Simulation summary

A surface W atom (bonded to 10 W, and to C and Al of the adsorbate; 0.1 Å above the adsorbate-free surface's top heavy atom) beside the adsorbed product of the step AlHMe2 → AlMe2* + H* on pristine tungsten (110) substrate (0.88 nm⁻² coverage) was studied in RPBE ΔSCF on r2SCAN+rVV10 geometries (remark: its lab check passed, but had no case like this; the product may have lower forms), where its W 4f7/2 core-level binding energy (CLBE, Fermi-level reference, aligned to one measured peak) equals 31.26 eV and its XPS chemical shift of W 4f7/2 from the substrate component equals -0.13 eV. Within r2SCAN ΔSCF on r2SCAN+rVV10 geometries, a W atom (in Cl3W; bonded to 3 Cl, and to 3 O of the surface) of the adsorbed product of the step O-H* + O-WCl4* → (O)2WCl3* + HCl (earlier: WCl5 binds at O-H and loses Cl as HCl) on hydroxylated α-Al2O3(0001), with 15.3 bridging OH per nm² (coverage 0.73 per nm²) (remark: its lab check passed, but had no case like this; its calibration, in a metal, may not carry over; the product may have lower forms; less sure, as electrons probably drifted into a level that the hole pulls down; about the mean of a spin-split line; less sure for a transition metal in a compound) is found to have a W 4f7/2 core-level binding energy (CLBE, from the surface's pre-adsorption vacuum level, aligned to one measured peak) of 38.55 eV.